First-principles data

Task: estimate the r²SCAN result for Ca2IrGa3 (R-3m).
Answer: interband ε2 (3 eV) 9.9 and interband ε2 (5 eV) 6.5

Task: estimate the r2SCAN+rVV10 shifted to the HSE06 gap result for chalcopyrite lithium selenoindate (I-42d).
Answer: calculated onset above band gap 0.06 eV, onset of direct absorption at 10 per μm 3.38 eV, direct absorption at 589 nm 0.00 per μm and efficiency of an ideal solar cell 0.5 μm thick by direct absorption 9.3 %